dangling bond of O3≡Si• type near the Si(001)/SiO2 interface, 3.1 Å into the amorphous SiO2 from interface 1, total charge 0, reaction: Si• + HCl → Si-Cl + H by DFT-HSE06 (remark: one path at one site in one model; not checked against measurements) -> energy of the initial state relative to the neutral dangling bond alone and HCl in the gas -0.05 eV, energy of the transition state relative to the neutral dangling bond alone and HCl in the gas 0.43 eV, energy of the final state relative to the neutral dangling bond alone and HCl in the gas -0.38 eV, reaction energy from separated reactants to separated products -0.44 eV